DFT results

Calculations on a ferroelectric Pca2_1 Hf₀.₅Zr₀.₅O₂(001) film sandwiched between O-terminated RuO₂(100) electrodes under short-circuit conditions (8 cation planes thick, ordered alloy, rutile RuO2 strained to fit the film, abrupt single-domain model, polarization counted from cubic fluorite, with 1 O added for each outermost cation at its top interface, polarized away from the top interface) with PBEsol on r²SCAN+rVV10 geometries (remark: not checked against measurements; an energy is sensitive to spin; the reference film became distorted at an interface; includes any change in the interface's reconstruction) yield a relative formation energy ΔEf (stoichiometric interface as zero, O₂ reservoir at 0 K, uncorrected) of 0.51 eV per O added.
Calculations on a polar o-phase (Pca21) Hf₀.₅Zr₀.₅O₂ (001) layer between two grounded Si-terminated CoSi₂ (001) contacts (8 cation planes thick, ordered alloy, fluorite-type CoSi2 strained to fit the film, abrupt single-domain model, polarization counted from cubic fluorite, with 1 O added for each outermost cation at its top interface, polarized away from the top interface) with PBEsol with a finer k-mesh on r²SCAN+rVV10 geometries (remark: not checked against measurements; the electrode is strained by up to 5.1%; includes any change in the interface's reconstruction) yield a relative formation energy ΔEf (stoichiometric interface as zero, O₂ reservoir at 0 K, uncorrected) of -4.17 eV per O added.
With LDA on r²SCAN+rVV10 geometries, we obtain for a shorted capacitor of polar (Pca21) Hf0.5Zr0.5O2 (111) between Ir(111) electrodes (6 cation planes thick, ordered alloy, fcc Ir strained to fit the film, abrupt single-domain model, polarization counted from cubic fluorite, with 1/2 O added for each outermost cation at its top interface, polarized toward the top interface) (remark: not checked against measurements; includes any change in the interface's reconstruction) a relative formation energy ΔEf (stoichiometric interface as zero, O₂ reservoir at 0 K, uncorrected) of -2.46 eV per O added.
Calculations on the TiN/Al₀.₆₇Sc₀.₃₃N/TiN stack in short circuit ((0001)-oriented wurtzite film, Ti-terminated (111) electrodes) (8 cation planes thick, ordered alloy with zigzag chains of the rarer cation, rock-salt TiN strained to fit the film, single domain, with 1/3 O added for each outermost cation at its top interface, polarized away from the top interface) with spin-polarized r²SCAN+rVV10 on geometries relaxed without spin (remark: not checked against measurements; the electrode is strained by up to 5.6%; an interface reacted; includes any change in the interface's reconstruction) yield a relative formation energy ΔEf (stoichiometric interface as zero, O₂ reservoir at 0 K, uncorrected) of -4.51 eV per O added.
With PBEsol on r²SCAN+rVV10 geometries, we obtain for the Pt(111)/wz-AlN(0001)/Pt(111) heterostructure under short-circuit conditions (8 cation planes thick, fcc Pt strained to fit the film, single domain, with 1/3 O added for each outermost cation at its top interface, polarized away from the top interface) (remark: not checked against measurements; an electrode reconstructed; an interface reacted; an electrode reconstructed in the reference capacitor; includes any change in the interface's reconstruction) a relative formation energy ΔEf (stoichiometric interface as zero, O₂ reservoir at 0 K, uncorrected) of -2.24 eV per O added.